Calculated properties

At the a mean-field microkinetic model on r2SCAN+rVV10//rev-vdW-DF2 (worse than guessing on published processes) level, thermal ALD of Mo on Mo(110) from Mo(CH2CHCH2)4, then O2, then CH3OH (doses: 10 Pa for 2 s then 100 Pa for 10 s then 100 Pa for 10 s, with 5 s purges) (remark: this model missed its lab check; the precursor already loosens a ligand as it lands; the model has no sink for the precursor's carbon, so any that stays limits growth; saturation is unsure, as dense layers rebuild the surface; no growth of Mo; that may be false, as this functional puts deposition too far uphill) shows a net Mo growth per cycle (400 °C) of 0.069 atoms/nm².

At the B2GP-PLYP-D3(BJ)//ωB97X-D3(BJ) level, the gas-phase dissociative ionization e⁻ + AlMe3(thf) → AlMe2(thf) + CH3⁺ + 2 e⁻ (thf: tetrahydrofuran) (remark: not checked against measurements) shows a thermochemical threshold energy at 0 K of 13.39 eV.

At the LAK level, IrGe4 in P3121, No. 152 (r2SCAN structure) shows a product ρλ of resistivity and mean free path (constant mean free path, along a) of 115 ×10⁻¹⁶ Ω m², a product ρλ of resistivity and mean free path (constant mean free path, along c) of 23.3 ×10⁻¹⁶ Ω m² and a product ρλ of resistivity and mean free path (constant mean free path, from the conductivity's mean over directions) of 49.7 ×10⁻¹⁶ Ω m².

According to HSE06-D3(BJ)//r2SCAN+rVV10, the reaction Cr* + BCl3(g) → [1 B in Cr's place]* + CrCl3(g) at a top Cr atom (originally bonded to 5 O) on bare (01-12) facet of Cr2O3 (1.32 nm² cell) (remark: not checked against measurements) has a reaction energy of the conversion of 1.24 eV.

According to PBE0-D3(BJ), the gas-phase reaction TiF4 + NH3 → TiF3(NH2) + HF (remark: not checked against measurements; the saddle lies below the separated products; the barrier from the reactants' complex may be much higher) has an activation enthalpy at 298 K (one step, from separated reactants) of 70.6 kJ/mol and an activation entropy at 298 K and 1 bar (one step, from separated reactants) of -132 J/(mol K).

According to RPBE ΔSCF on r2SCAN+rVV10 geometries, a surface Si atom (bonded to 2 Co and 2 Si, and to S of the adsorbate; level with the adsorbate-free surface's top heavy atom; one of 2 alike) beside adsorbed atomic S on bare CoSi2(111) slab whose topmost trilayer is Si–Co–Si (coverage 0.91 per nm²) (remark: its lab check passed, but had no case like this; a bond of the surface opens) has a core-level Si 2p3/2 binding energy (from the Fermi level, calibrated to one measured line) of 99.32 eV and a core-level Si 2p3/2 binding-energy shift (relative to the substrate's own line) of -0.17 eV.

At the a collision-limit estimate on PBE0-D3(BJ) with Lindemann falloff level, the gas-phase reaction Al(CH3CH(CH3)O)(CH3)2 → Al(CH3CHO)(CH3)2 + CH3 (remark: not checked against measurements) shows a log10 of an upper bound on the rate constant in s⁻¹ (300 °C, in 100 Pa of N2) of -11.4.

According to DFT-r2SCAN, an In atom (bonded to 5 O; 3.42 Å from the defect) at an O vacancy holding one H (charge +1; as H on metal; the missing O was bonded to 4 In; nearest metals In at 2.2 Å, In at 2.2 Å, In at 2.5 Å, In at 3.1 Å and Zn at 3.4 Å) in amorphous In-Ga-Zn oxide (In:Ga:Zn = 10:1:1) (remark: not checked against measurements; a learned potential made the glass; without the cell's charged background, about 0.2 eV higher per unit of positive charge; with the core hole its sign may differ) has an initial-state In 1s binding-energy shift (relative to its element's mean in the defect-free film) of -0.12 eV and an initial-state In 1s binding-energy shift (relative to the same atom without the defect) of 0.07 eV.

According to rev-vdW-DF2//r2SCAN+rVV10, atomic F adsorbed on α-cristobalite SiO2(101) with 4.9 Si-H per nm² (coverage 0.61 per nm²) (remark: not checked against measurements; at best metastable, as a reacted form is lower in r2SCAN+rVV10; a bond of the surface opens) has an adsorption energy (negative if bound) of -1.07 eV and an adsorption energy (against half a free F2 molecule) of 0.11 eV.

At the PBEsol on HSE06 geometries level, Y_Hf in baddeleyite-type HfO2 (charge 0, spin 1/2, about C1 symmetry, nucleus: O with 3 Hf at 2.05 to 2.16 Å, 2.62 Å from the atom with the most spin) (remark: a lower, rearranged state exists) shows an isotropic ¹⁷O hyperfine coupling a of -9.42 MHz, an axial ¹⁷O hyperfine coupling b (A∥ = a + 2b) of -16.6 MHz, a quadrupole coupling eQVzz/h of ¹⁷O of -1.46 MHz and a net spin on the atom (in its Voronoi cell) of 0.107 electrons.

According to harmonic transition-state theory on optB88-vdW//rev-vdW-DF2, the dissociation of adsorbed CH2C(O)CHCC(C)CC into adsorbed CHC(O)CHCC(C)CC and H on Ru(10-11) (remark: the same calculation in rev-vdW-DF2 missed its lab check on barriers) has a log10 of the forward rate constant in s⁻¹ (200 °C) of 7.2, a log10 of the forward rate constant in s⁻¹ (300 °C) of 8.2, a log10 of the forward rate constant in s⁻¹ (400 °C) of 9.0 and a log10 of the backward rate constant in s⁻¹ (300 °C, per site at unit coverages) of 7.3.

At the HSE06 ΔSCF on r2SCAN+rVV10 geometries level, a C atom (in CH3; bonded to 3 H, and to Si of the surface) of reacted ZnMe2 (split into CH3Zn (on Si) and CH3 (on Si)) on Si(100)-(2×1) with two H atoms per dimer, one at each end (coverage 0.85 per nm²) (remark: its lab check passed, but had no case like this; other products may be lower) shows a core-level C 1s binding energy (from the vacuum level of the adsorbate-free surface, calibrated to one measured line) of 289.03 eV.